DFT results

| crystal | symmetry | system | functional | mean atomic volume [Å³ per atom] |
|---|---|---|---|---|
| Ba$_{2}$Mn$_{3}$As$_{2}$O$_{2}$ | I$\bar{4}$m2 | - | MACE-MPA-0 (machine-learned potential) | 21.0 |
| SrMgZnGa$_{2}$ | I$\bar{4}$m2 | under an applied pressure of 3 GPa | WC | 20.5 |
| Sn2PbO6 | Cm | - | HSE06 | 13.3 |
| NbTiCN | R3m | - | LDA | 10.0 |
| SrCaLa2Pt8 | C2/m | - | vdW-DF2 | 25.1 |
| scandium(III) sulfide (Sc$_{2}$S$_{3}$) | Immm | - | r2SCAN | 21.6 |
| AuIrS2 | R-3m | - | HSE06 | 19.2 |
| SrSnV$_{2}$O$_{8}$ | P$\bar{3}$m1 | biaxial ε$_{∥}$ = -1.5%, (11$\bar{2}$0) plane | MACE-MPA-0 (machine-learned potential) | 15.9 |